Calculated properties

| Formula | Symmetry | Functional | Result |
|---|---|---|---|
| Ba2Mg4In3Ga | P-4m2 | r²SCAN | field gradient Vzz (Ba) 2.94 ×10²¹ V/m²; field gradient's asymmetry (Ba) 0.20; quadrupole coupling size (Ba) 16.8 MHz; highest NQR line (Ba) 8.43 MHz; field gradient Vzz (Ga) -6.11 ×10²¹ V/m²; field gradient's asymmetry (Ga) 0.00 |
| K2AgAlAs2 | Ibam | r2SCAN+rVV10 | field gradient Vzz (K) 0.44 ×10²¹ V/m²; field gradient's asymmetry (K) 0.92; quadrupole coupling size (K) 0.634 MHz; highest NQR line (K) 0.359 MHz; field gradient Vzz (Ag) 4.05 ×10²¹ V/m²; field gradient's asymmetry (Ag) 0.12 |